Within r²SCAN, As$_{3}$GeLa$_{8}$Se$_{4}$ [R-3m] is found to have a plasma frequency ω$_{p}$ of 3.7 eV, an RMS Fermi speed of 0.68 ×10⁶ m/s, a density of states at the Fermi level for both spins of 0.34 per eV per atom, an electron–phonon mass-enhancement parameter λ of 0.23, a transport e-ph coupling strength (λ$_{tr}$) of 0.27 and a phonon energy ħω where cumulative λ$_{tr}$(ω) reaches λ$_{tr}$/2 of 15 meV.
BaC$_{2}$Ni [Amm2] was studied in r²SCAN, where its mean polar LO phonon energy equals 24 meV.